Computed values

At the PBE0-D3(BJ)//ωB97X-D3(BJ) level, the gas-phase dissociative ionization e⁻ + GeEtCl2 → GeEtCl + Cl⁺ + 2 e⁻ (remark: not checked against measurements) shows a thermodynamic threshold (T = 0 K) of 15.77 eV.
At the optB88-vdW//rev-vdW-DF2 level, the reaction AlCl3I* → AlCl3* + I* on Al-terminated Al3Ta(110) (remark: this method puts whole depositions too far uphill) shows a ΔrE for separately adsorbed species of -0.87 eV.